Calculated properties

clean tungsten (110) surface, reaction HfCl4 → HfCl3* + Cl* at a full inhibitor layer of acetic acid (bound by AcOH → C2H3O2* + ½ H2; 7.4 per nm²), 1.48 nm² supercell, gas pressure 10 Pa by transition-state theory on r2SCAN+rVV10 (remark: not checked against measurements; from a constrained structure, not a true saddle; the inhibitors move aside, over an unknown barrier; the top may be a constrained point on the way into the layer; with estimated vibrations) => Arrhenius activation energy of the reaction from the adsorbed state at 250 °C 1.69 eV, log10 of the attempt frequency for reaction from the adsorbed state in s⁻¹ at 250 °C 13.1, log10(k/s⁻¹) from the adsorbed state at 250 °C -3.2, log kb (base 10, backward reaction, s⁻¹) at 250 °C 8.7, log10 of the forward turnover frequency in s⁻¹ at 250 °C, neglecting the reverse reaction -8.1
aqueous cleavage of the As-O bond of As(OH)2-OAs(OH)2 (a cluster model of the native oxide of a III-V compound of As) by OH⁻, 3 further explicit waters, etchant at 1 mol/L, a second alternative to the lowest path found, dissociative path by ωB97M-V/SMD//B3LYP-D4 (remark: this method missed its lab check; rough, as a constrained structure stands in for a saddle) => effective activation Gibbs energy at 25 °C (maximum rise above the lowest preceding minimum, reactants included) 66.2 kJ mol⁻¹
an adatom of Sn on free-standing monolayer SnO by HSE06 hybrid DFT (remark: a further charge may be stable; a charge is only barely stable) => favored charge state with the Fermi energy at the gap centre 0.00 e, highest thermodynamically stable charge state 2 e, minimum stable charge state -2 e
a-InGaZnO4 (cooling rate 270 K/ps), O atom (bonded to 2 In, 1 Ga and 1 Zn; 2.60 Å from the defect) at interstitial H (charge +1; as a hydroxyl; nearest metals In at 2.5 Å, Zn at 2.5 Å, Zn at 2.7 Å, Zn at 2.7 Å and In at 2.7 Å) by HSE06 on r2SCAN geometries (remark: such values missed their lab check; a learned potential made the glass) => C_Q(¹⁷O) -1.27 MHz
gas-phase reaction e + ZrCl3(NSi2H6) → ZrCl2(NSi2H6)⁺ + Cl + 2e with rearrangement of the fragment ion by PBE0-D3(BJ)//ωB97X-D3(BJ) (remark: not checked against measurements) => thermodynamic threshold energy at 0 K 11.34 eV
tetragonal (P42/nmc) HfO2 with Al on 12.5% of the cation sites and compensating vacancies on 3.12% of the O sites, with the dopants filling adjacent cation planes in turn, normal to the polar phase's a axis, Hf28Al4O62 cell at its equilibrium lattice parameters by r2SCAN meta-GGA (remark: not checked against measurements; the tetragonal cell is distorted, and is tetragonal only on average) => shortest lattice parameter of the pseudocubic cell 5.022 angstrom, intermediate pseudocubic lattice parameter 5.066 angstrom, largest pseudocubic lattice parameter 5.153 angstrom
Si(001)-(2×1) with all other surface sites capped by H, reaction GeH3* + H* → GeH2* + H2(g) (elimination from an adsorbed fragment; the group's H leaves with the other site's H, and its Ge atom bonds to that site) at the two atoms of one dimer (Si-GeH3 and Si-H), lateral cell area of 2.36 nm² by HSE06-D3(BJ)//r2SCAN+rVV10 with a ωB97M-V cluster correction (remark: not checked against measurements; a lower path may exist; the saddle may be that of another motion) => activation barrier 2.82 eV, Eb,rev referenced to the adsorbed products 1.45 eV
the gas-phase reaction Ru(chd)(CO)2 + Si(OH)(OSiH3)3 → RuH(OSi(OSiH3)3)(chd)(CO)2, second reactant: a molecular model of a lone silanol; surface modeled: silica; chd: 1,3-cyclohexadiene by ωB97X-D3(BJ) (remark: the path may end in a higher isomer of the product) => Hirshfeld atomic charge q(Ru) in the product 0.37 e
zircon-type ZrSiO4, silicon-site vacancy (V(Si)), lowest-energy structure taken separately for each charge by HSEsol (remark: a doubtful state; the supercell may bias an open shell's anisotropy; not checked against measurements) => linear strain dependence of the formation energy under in-plane biaxial tension on (001), defect charge -1, Fermi level pinned at the valence band edge -105 meV/%, rate of change of the formation energy with uniaxial-stress tensile strain along [100], q = -1, Fermi energy at the valence band edge, lowest value over orientations -58 meV/%, upper limit over orientations of the formation energy vs. tensile strain slope, uniaxial stress along [100], charge -1, Fermi energy at the valence band edge -41 meV/%
SiC (F-43m, cubic), coherent twin interface on the (111) plane, periodic rotation twins 35 Å apart, stretched equally by 2% along both in-plane directions by TASK on r2SCAN geometries (remark: not checked against measurements; a shift away from the gap comes only from the repetition; not converged with the faults' spacing) => calculated band gap reduction -0.063 eV, ΔE_VBM (E_VBM minus that of the perfect crystal) 0.003 eV, E_CBM − E_CBM(perfect crystal) 0.066 eV
gas-phase dissociative ionization e⁻ + HfMeF2 → HfF2⁺ + CH3 + 2 e⁻ by B2GP-PLYP-D3(BJ)//ωB97X-D3(BJ) (remark: not checked against measurements) => thermodynamic threshold energy at 0 K 10.66 eV
the aqueous cleavage of the Si-O bond of Si(OSiH3)2(OH)-OSiH3 (a cluster model of SiO2) by water (helped by H2PO4⁻), 3 further explicit waters, etchant at 1 mol/L, associative path by r2SCAN-D4/SMD//B3LYP-D4 (remark: this method missed its lab check) => relative Gibbs energy of the post-reaction complex (25 °C, separated reactants as zero) 19.4 kJ mol⁻¹
Hf0.5Zr0.5O2 with the monoclinic P21/c structure, Lu acceptors on 6.25% of the cation sublattice, O-site vacancies (1.56%) providing charge compensation, epitaxially strained to the (001) plane of the polar phase at -2% biaxial strain, in its own lowest-energy orientation, single Hf15Zr15Lu2O63 SQS by r2SCAN+rVV10 => ρ 8.277 g cm⁻³, effective phonon frequency of the polar modes 363 cm^-1
a-SiO2 with an OH site density of 4.1 sites/nm², MoO2Cl2 adsorbed on a full inhibitor layer of HCOOH (bound by HCOOH + OH* → CHO2* + H2O; 4.1 per nm²), less one molecule per cell,, slab cell with a surface area of 1.45 nm² by optB88-vdW//r2SCAN+rVV10 (remark: not checked against measurements; one patch of a glass that a learned potential made; the slab has a lower form) => adsorption energy of the intact molecule, negative when bound -1.07 eV
amorphous In-Ga-Zn-O (In:Ga:Zn = 1:3:6), Zn atom (with a share of the trapped electrons; neighbours O at 1.98, 2.04 and 2.08 Å; nearest metal Zn at 2.71 Å; 1.64 Å from the defect) at an O vacancy (charge 0; the missing O was bonded to 1 In and 2 Zn; nearest metals Zn at 1.6 Å, Zn at 1.7 Å, In at 1.9 Å, Zn at 3.0 Å and Zn at 3.0 Å) by LAK on r2SCAN geometries (remark: such values missed their lab check; a learned potential made the glass) => ⁶⁷Zn NMR quadrupolar coupling parameter C_Q 13.2 MHz, quadrupole asymmetry parameter η 0.74
gaseous Mo(OAc)3, name: tris(acetato)molybdenum by binary-encounter-Bethe (BEB) theory on Hartree-Fock orbitals with an ωB97M-V threshold (remark: not checked against measurements; Hartree-Fock's electronic state may differ from DFT's) => total electron impact ionisation cross-section at 10 eV 0.128 Å², total electron impact ionisation cross-section at 12 eV 0.322 Å², total electron impact ionisation cross-section at 15 eV 1.40 Å², total electron impact ionisation cross-section at 20 eV 5.49 Å², total electron impact ionisation cross-section at 30 eV 13.2 Å², total electron impact ionisation cross-section at 50 eV 20.8 Å²